compound & space group & case & theory & workfunction [eV] \\
\hline
YWN₂ (001) & Pnma & N-terminated, with W beneath & r2SCAN & 4.27 \\
Mg₃In (0001) & P6₃/mmc & Mg₃In-terminated, with Mg₃In beneath & r2SCAN & 3.66 \\